Simulation summary

Calculations on Al1 Ga3 N4 (Cm) with r2SCAN yield a direction-averaged hole mass mh (harmonic mean) of 0.517 mₑ.

Calculations on ZnCd2WN4 (Pc) (-1.5% biaxial strain in the (001) plane) with PBE yield a direction-averaged hole mass mh (harmonic mean) of 1.347 mₑ.

Calculations on Cd2 S1 Se1 (I212121) ((001) biaxial strain, ε = -2%) with r2SCAN yield a direction-averaged hole mass mh (harmonic mean) of 0.291 mₑ, an E(ε) − E(0) of 3.413 meV per atom and an average in-plane stress (tensile positive) of -0.935 GPa.

Calculations on WMoSe2Te2 (P-6m2) with LDA (remark: doubtful) yield a direction-averaged hole mass mh (harmonic mean) of 0.920 mₑ.

With PBEsol, we obtain for Al2 Mg1 O6 Zr1 (P4/mmm) (remark: doubtful) a direction-averaged hole mass mh (harmonic mean) of 0.868 mₑ.

With r2SCAN+rVV10, we obtain for a 2D slab of S1 Se1 Sn1 (biaxial strain ε∥ = -0.8%) a direction-averaged hole mass mh (harmonic mean) of 0.356 mₑ.

Calculations on La1 O6 Sb1 Zn2 (R-3) with PBE yield a direction-averaged hole mass mh (harmonic mean) of 1.649 mₑ.

With PBE+D3(BJ), we obtain for Bi3Te2Se (P3m1) (-1.6% biaxial strain in the (0001) plane) (remark: doubtful: the gap is so narrow that the bands may be inverted) a direction-averaged hole mass mh (harmonic mean) of 0.134 mₑ.